First-principles data

- W3Ge5As (C2), on the lattice of Ta3Ge5As: r2SCAN lowest optical phonon at the zone centre (negative if imaginary) 75.15 cm⁻¹
- FrK2F3 (P-3m1), -1.2% axial strain in the [0001] direction: SG4 volume 22.2 Å³ per atom